Simulation summary

crystal & space group & functional & result \\
\hline
Mg$_{2}$HfZn$_{9}$ & No. 166 & DFT (r2SCAN) & ε$_{1}$ at 633 nm 0.24; dielectric loss factor ε″ at 633 nm wavelength 26 \\
Y2MnAl3 & P63/mmc & DFT (r2SCAN) & single-crystal elastic constant C11 165 GPa; single-crystal elastic constant C12 37.6 GPa; single-crystal elastic constant C13 35.4 GPa; single-crystal elastic constant C33 163 GPa; single-crystal elastic constant C44 64.7 GPa \\
Pb$_{2}$Pu$_{2}$O$_{7}$ & No. 8 & r2SCAN+U & Pu 5f orbital occupancy per atom 4.7; mean energy of the filled plutonium 5f states measured from the valence band edge -1.97 eV; O 2p orbital occupancy per atom 4.7; mean energy of the filled oxygen 2p states measured from the valence band edge -2.74 eV \\
CaAuAs & P63/mmc & DFT (r2SCAN) & Ca 3d PDOS at E$_{F}$ (states/eV/Ca atom) 0.013; Au 5d PDOS at E$_{F}$ (states/eV/Au atom) 0.012; As 4s PDOS at E$_{F}$ (states/eV/As atom) 0.007; As 4p PDOS at E$_{F}$ (states/eV/As atom) 0.036 \\